First-principles data

* ALD surface step NH3* + F* → NH2* + HF* on Mo(110) with 10.7 nm⁻² of preadsorbed F, periodic surface cell of 1.12 square nanometres: optB88-vdW//rev-vdW-DF2 (remark: the same calculation in rev-vdW-DF2 missed its lab check on clean surfaces' barriers; the layer rearranges into a higher form than its reference, and a lower one may exist; the layer has a lower arrangement that the search missed) energy barrier measured from the isolated adsorbed reactants 1.16 eV